NiV₂O₆ (nickel(II) metavanadate) (space group C2/c); DD-r²SCANH; calculated widest gap near the Fermi level 4.442 eV; calculated gap between filled and empty levels 4.442 eV; largest spin moment on one atom 1.769 μB
CuAlSeTe (space group I212121), Sb substituting for Se, 1 in 8; r2SCAN; lattice constant a 5.832 Å; lattice constant b 5.857 Å; lattice constant c 11.62 Å; mean distance from the doped site to its 4 nearest neighbours 2.569 Å; change in volume per atom 1.438 %
LaRhSn₃ (space group I4mm), (100) face, 9.5 Å slab; r2SCAN; density of states within about 0.2 eV of the Fermi level 0.469 states/eV per atom
MgTiTa (space group P4/nmm), (110) surface, 4.6 Å film; r²SCAN+SOC; density of states within about 0.2 eV of the Fermi level 1.521 states/eV per atom